Formula & Space group & Case & Method & Remark & Principal ⁶⁹Ga hyperfine value (smallest in size) [MHz] & Principal ⁶⁹Ga hyperfine value (middle in size) [MHz] & Principal ⁶⁹Ga hyperfine value (largest in size) [MHz] \\
\hline
wurtzite GaN & P63mc & Sc on Ga's site next to interstitial F, charge 0, spin 1/2, about Cs symmetry, nucleus: Ga with 4 N at 1.95 Å, 1.95 Å from the atom with the most spin, mean of 2 alike & HSE06 & this charge is never the stable one; the isotropic part lacks core polarization & -73.8 & -75.4 & -80.4 \\